DFT results

Crystal & Symmetry & System & Method & Result \\
\hline
Al$_4$As$_3$Sb & P$\bar{4}$m2 & - & BEEF-vdW & hole eff. mass (directional harmonic avg.) 0.223 m₀ \\
Ta-Ti-Co compound Ta$_2$TiCo$_9$ & R3m & - & EAM (force field) & lowest zone-centre optic mode frequency (negative when imaginary) 95.11 cm-1 \\
niccolite (NiAs) & - & +2.25% (0001) biaxial strain, out-of-plane dimension fixed & DFT (PBEsol) & lowest zone-centre optic mode frequency (negative when imaginary) 96.44 cm-1 \\
Ni$_2$SrBa$_3$P$_2$O$_{12}$ & P$\bar{4}$m2 & - & r2SCAN meta-GGA & mean atomic volume 12 Å3/atom \\
SrPtBr$_6$ (strontium platinum bromide) & R$\bar{3}$m & - & r2SCAN+D3(BJ) & lattice parameter a 11.01 Å; cell length c 7.579 Å; theoretical density 4.769 g/cc; mean NN distance 2.562 Å \\
SrMoO3 & Imma & -1.6% biaxial strain in the (001) plane & DFT (PBEsol) & calculated bandgap 0.0 eV \\
Zr$_6$CSb & R$\bar{3}$ & - & HSE06 hybrid DFT & formation energy per atom -0.5 eV atom⁻¹ \\
SrMg$_4$O$_5$ (strontium magnesium oxide) & C2/m & - & r2SCAN meta-GGA & effective mass of electrons 0.39 m₀ \\
Li4FeAs2 & Immm & - & DFT (PBEsol) & mean atomic volume 22 Å3/atom \\
Ti$_2$Rh$_4$Ni$_2$B (titanium rhodium nickel boride) & I4/mmm & - & r2SCAN meta-GGA & elastic tensor component C$_{33}$ 333.7 GPa; elastic tensor component C$_{44}$ 90.29 GPa; Poisson's ratio (Voigt–Reuss–Hill average) 0.327; aggregate compressional wave velocity V$_P$ 6.224 km s⁻¹; shear sound speed (polycrystalline) 3.154 km s⁻¹; θ$_D$^el 452.2 K \\
HP1-SiS$_2$ & - & uniaxial strain ∥ [001]: -1.2% & HSE06+D3 & longest Si–X distance (X = first-shell neighbor) 2.131 Å; average transverse strain 0.326 % \\
WFe2AuN & #123 & on the lattice of CrFe2AuN & DFT (PBEsol) & mean NN distance 2.073 Å; ⟨d$_{NN}$⟩ (W site, 2-fold coordination) 1.902 Å \\